When a hydrogen interstitial defect adjacent to a vanadium dopant on a silicon site in 4H-silicon carbide (4H polytype, charge +1, spin 1/2, on the quasi-cubic site of Si, about C1 symmetry, nucleus: C with 4 Si at 1.85 to 1.89 Å, 3.95 Å from the atom with the most spin) is calculated with hybrid DFT (HSE06), the smallest-magnitude principal value of the ¹³C hyperfine tensor is 6.98 MHz, the ¹³C hyperfine principal value A2 (intermediate in magnitude) is 7.13 MHz, the ¹³C hyperfine principal value Azz (largest in magnitude) is 10.6 MHz and the core-polarization correction to the ¹³C Fermi-contact hyperfine coupling is -0.87 MHz.
We ran hybrid DFT (HSE06) on Mn on a lattice site in carbon (C) in Fd-3m (charge +1, spin 1, about C3v symmetry, nucleus: C with 4 C at 1.54 to 1.55 Å, 2.97 Å from the atom with the most spin, mean of 12 alike) and found that its smallest-magnitude principal value of the ¹³C hyperfine tensor is 0.69 MHz, its ¹³C hyperfine principal value A2 (intermediate in magnitude) is -1.80 MHz, its ¹³C hyperfine principal value Azz (largest in magnitude) is -2.15 MHz and its core-polarization correction to the ¹³C Fermi-contact hyperfine coupling is 0.19 MHz.